Relaxed structures from a DFT study of cleavage through a sheet of interstitial O in the (100) plane of Cu (Fm-3m); 3.92 O per nm² or 1 per 4 primitive cells of the plane, neutral cell, cut between atomic planes 1.79 Å apart

They can include metastable forms, forms that only their symmetry keeps from distorting, and reference structures, such as a clean host or a free molecule. Many lattices were held, and may come from another functional. Learned potentials proposed many of the starting structures, and made any amorphous part.

A slab (32 Cu and 1 O atoms), relaxed in r2SCAN with the first 8 atoms held:
33
Lattice="5.0534 0 0 0 5.0534 0 0 0 25" pbc="T T F"
Cu 0 0 11.61
Cu 2.527 0 11.61
Cu 0 2.526 11.61
Cu 2.527 2.526 11.61
Cu 1.263 1.263 13.397
Cu 3.79 1.263 13.397
Cu 1.263 3.79 13.397
Cu 3.79 3.79 13.397
Cu 1.271 1.259 6.293
Cu 3.798 1.267 6.294
Cu 1.259 3.786 6.292
Cu 3.784 3.793 6.294
Cu 0.001 2.526 8.027
Cu 2.527 2.527 8.027
Cu 0.002 5.053 8.026
Cu 2.528 5.053 8.026
Cu 1.265 1.262 9.823
Cu 3.791 1.263 9.819
Cu 1.263 3.79 9.82
Cu 3.79 3.79 9.822
Cu 2.536 2.536 15.188
Cu 5.042 2.538 15.188
Cu 2.536 5.042 15.188
Cu 5.042 5.044 15.188
Cu 1.262 1.264 16.891
Cu 3.789 1.262 16.978
Cu 1.261 3.791 16.978
Cu 3.787 3.789 17.065
Cu 2.535 2.539 18.77
Cu 5.038 2.536 18.769
Cu 2.536 5.042 18.771
Cu 5.04 5.04 18.771
O 1.26 1.262 19.548

A periodic cell of the crystal with a sheet of the guest (Cu32O), relaxed in r2SCAN with its height free:
{"group": "C2", "cell": {"a": 7.147, "b": 7.147, "c": 14.796, "beta": 90.0}, "sites": [["Cu", "4c", 0.1199, 0.629, 0.3013], ["Cu", "4c", 0.1217, 0.873, 0.4338], ["Cu", "4c", 0.1228, 0.8714, 0.6986], ["Cu", "4c", 0.1229, 0.6295, 0.5658], ["Cu", "4c", 0.1234, 0.3748, 0.1821], ["Cu", "4c", 0.1244, 0.8758, 0.1804], ["Cu", "4c", 0.1245, 0.1258, 0.0604], ["Cu", "4c", 0.125, 0.1264, 0.8177], ["Cu", "4c", 0.1251, 0.3754, 0.9396], ["Cu", "4c", 0.1251, 0.6253, 0.0604], ["Cu", "4c", 0.1256, 0.876, 0.9396], ["Cu", "4c", 0.126, 0.6254, 0.8198], ["Cu", "4c", 0.1274, 0.1222, 0.3036], ["Cu", "4c", 0.1296, 0.3793, 0.6964], ["Cu", "4c", 0.1341, 0.3878, 0.4176], ["Cu", "4c", 0.1389, 0.1133, 0.5836], ["O", "2b", 0, 0.246, 0.5]]}

A periodic cell of the crystal with a sheet of the guest (Cu32O), relaxed in r2SCAN with its height free:
{"group": "P4", "cell": {"a": 5.053, "c": 14.647}, "sites": [["Cu", "1a", 0, 0, 0.2002], ["Cu", "1a", 0, 0, 0.4388], ["Cu", "1a", 0, 0, 0.6834], ["Cu", "1a", 0, 0, 0.9218], ["Cu", "1b", 0.5, 0.5, 0.193], ["Cu", "1b", 0.5, 0.5, 0.4393], ["Cu", "1b", 0.5, 0.5, 0.6828], ["Cu", "1b", 0.5, 0.5, 0.9293], ["Cu", "2c", 0, 0.5, 0.1925], ["Cu", "2c", 0, 0.5, 0.4392], ["Cu", "2c", 0, 0.5, 0.683], ["Cu", "2c", 0, 0.5, 0.9298], ["Cu", "4d", 0.2498, 0.7501, 0.5611], ["Cu", "4d", 0.2512, 0.7487, 0.3167], ["Cu", "4d", 0.2513, 0.2513, 0.8055], ["Cu", "4d", 0.2683, 0.2704, 0.0612], ["O", "1a", 0, 0, 0.0608]]}
